First-principles data

Calculations on the bimolecular gas-phase exchange PtH(CH3)(CO)2 + BH3 → PtH2(CO)2 + BH2CH3 with transition-state theory with Eckart tunneling on PBE0-D3(BJ)//ωB97X-D3(BJ) (remark: not checked against measurements; overstated, as the saddle lies below the reactants) yield a log₁₀ of the rate coefficient in cm³ molecule⁻¹ s⁻¹ at 100 °C in the high-pressure limit of -13.0, a log₁₀ of the rate coefficient in cm³ molecule⁻¹ s⁻¹ at 200 °C in the high-pressure limit of -13.1, a log₁₀ of the rate coefficient in cm³ molecule⁻¹ s⁻¹ at 300 °C in the high-pressure limit of -13.2 and a log₁₀ of the rate coefficient in cm³ molecule⁻¹ s⁻¹ at 400 °C in the high-pressure limit of -13.2.
Calculations on Co(tmeda)Cl2 + NH2 → Co(CH3N(CH3)CH2CHN(CH3)CH3)Cl2 + NH3 in the gas phase (tmeda: tetramethylethylenediamine) with transition-state theory with Eckart tunneling on PW6B95-D3(BJ)//ωB97X-D3(BJ) (remark: not checked against measurements; spin-contaminated) yield a log₁₀ of the rate coefficient in cm³ molecule⁻¹ s⁻¹ at 100 °C in the high-pressure limit of -11.8, a log₁₀ of the rate coefficient in cm³ molecule⁻¹ s⁻¹ at 200 °C in the high-pressure limit of -12.2, a log₁₀ of the rate coefficient in cm³ molecule⁻¹ s⁻¹ at 300 °C in the high-pressure limit of -12.4 and a log₁₀ of the rate coefficient in cm³ molecule⁻¹ s⁻¹ at 400 °C in the high-pressure limit of -12.6.
Calculations on the gas-phase reaction SiH3N(CH3)2 + PH3 → CH3N(CH3)SiH2PH2 + H2 with transition-state theory with Eckart tunneling on ωB97M-V//ωB97X-D3(BJ) (remark: this method missed its lab check on rates) yield a log₁₀ of the rate coefficient in cm³ molecule⁻¹ s⁻¹ at 100 °C in the high-pressure limit of -45.0, a log₁₀ of the rate coefficient in cm³ molecule⁻¹ s⁻¹ at 200 °C in the high-pressure limit of -38.6, a log₁₀ of the rate coefficient in cm³ molecule⁻¹ s⁻¹ at 300 °C in the high-pressure limit of -34.4 and a log₁₀ of the rate coefficient in cm³ molecule⁻¹ s⁻¹ at 400 °C in the high-pressure limit of -31.4.
With transition-state theory with Eckart tunneling on ωB97M-V//ωB97X-D3(BJ), we obtain for the gas-phase protolysis TaH3Cp2 + HCl → TaH2Cp2Cl + H2 (remark: this method missed its lab check on rates) a log₁₀ of the rate coefficient in cm³ molecule⁻¹ s⁻¹ at 100 °C in the high-pressure limit of -22.5, a log₁₀ of the rate coefficient in cm³ molecule⁻¹ s⁻¹ at 200 °C in the high-pressure limit of -20.4, a log₁₀ of the rate coefficient in cm³ molecule⁻¹ s⁻¹ at 300 °C in the high-pressure limit of -18.9 and a log₁₀ of the rate coefficient in cm³ molecule⁻¹ s⁻¹ at 400 °C in the high-pressure limit of -17.9.
With transition-state theory with Eckart tunneling on CCSD(T)//ωB97X-D3(BJ), we obtain for the gas-phase protolysis ZrCl2F2 + HF → ZrClF3 + HCl (remark: the same calculation in ωB97M-V missed its lab check on rates; overstated, as the saddle lies below the reactants; its basis overbinds saddles with such heavy atoms, so the barrier is probably too low) a log₁₀ of the rate coefficient in cm³ molecule⁻¹ s⁻¹ at 100 °C in the high-pressure limit of -12.9, a log₁₀ of the rate coefficient in cm³ molecule⁻¹ s⁻¹ at 200 °C in the high-pressure limit of -12.9, a log₁₀ of the rate coefficient in cm³ molecule⁻¹ s⁻¹ at 300 °C in the high-pressure limit of -12.9 and a log₁₀ of the rate coefficient in cm³ molecule⁻¹ s⁻¹ at 400 °C in the high-pressure limit of -12.8.
With transition-state theory with Eckart tunneling on ωB97M-V//ωB97X-D3(BJ), we obtain for the gas-phase abstraction Ru(cymene)(tmm) + CH3 → Ru(cyclo[C(CH(CH2)(CH3))CHCHC(CH3)CHCH])(tmm) + CH4 (cymene: p-cymene, tmm: trimethylenemethane) (remark: not checked against measurements) a log₁₀ of the rate coefficient in cm³ molecule⁻¹ s⁻¹ at 100 °C in the high-pressure limit of -20.1, a log₁₀ of the rate coefficient in cm³ molecule⁻¹ s⁻¹ at 200 °C in the high-pressure limit of -18.9, a log₁₀ of the rate coefficient in cm³ molecule⁻¹ s⁻¹ at 300 °C in the high-pressure limit of -18.0 and a log₁₀ of the rate coefficient in cm³ molecule⁻¹ s⁻¹ at 400 °C in the high-pressure limit of -17.3.
Calculations on the gas-phase oxidative addition IrH(PF3)3 + CH3OH → IrH2(CH3O)(PF3)3 with transition-state theory with Eckart tunneling on PBE0-D3(BJ)//ωB97X-D3(BJ) (remark: the same calculation in ωB97M-V missed its lab check on rates; in ωB97M-V at 300 °C it's limited by the product's own Gibbs energy, so only an upper bound; a species has a lower, rearranged form; needs a change of spin, so may be far slower; may be far slower at low pressure; a path in another spin may be far faster; strong spin-orbit coupling is left out; a species is a high-lying triplet, not what would really form) yield a log10 of the HPL rate coefficient (cm³ molecule⁻¹ s⁻¹) on the singlet PES at 100 °C of -48.1, a log10 of the HPL rate coefficient (cm³ molecule⁻¹ s⁻¹) on the singlet PES at 200 °C of -40.8, a log10 of the HPL rate coefficient (cm³ molecule⁻¹ s⁻¹) on the singlet PES at 300 °C of -36.0 and a log10 of the HPL rate coefficient (cm³ molecule⁻¹ s⁻¹) on the singlet PES at 400 °C of -32.6.
Calculations on the gas-phase reaction Ni(CH2CHCH2)2 + HI → Ni(CH2CHCH2)I + CH3CHCH2 with transition-state theory with Eckart tunneling on r2SCAN-D4//ωB97X-D3(BJ) (remark: the same calculation in ωB97M-V missed its lab check on rates) yield a log₁₀ of the rate coefficient in cm³ molecule⁻¹ s⁻¹ at 100 °C in the high-pressure limit of -11.0, a log₁₀ of the rate coefficient in cm³ molecule⁻¹ s⁻¹ at 200 °C in the high-pressure limit of -11.4, a log₁₀ of the rate coefficient in cm³ molecule⁻¹ s⁻¹ at 300 °C in the high-pressure limit of -11.7 and a log₁₀ of the rate coefficient in cm³ molecule⁻¹ s⁻¹ at 400 °C in the high-pressure limit of -11.8.